DFT results

Calculations on isolated W_ad on Ti(0001) (biaxial tension, ε = 1.5%) with r²SCAN+rVV10 (remark: this method missed its lab check on metal adatoms; functionals disagree on its spin) yield an E_b of the adatom relative to the free atom (negative = bound) of -5.421 eV.

Calculations on a single Pb adatom on Rh(110) with GGA-PBEsol (remark: the same calculation in r2SCAN+rVV10 missed its lab check on metal adatoms) yield an E_b of the adatom relative to the free atom (negative = bound) of -5.267 eV.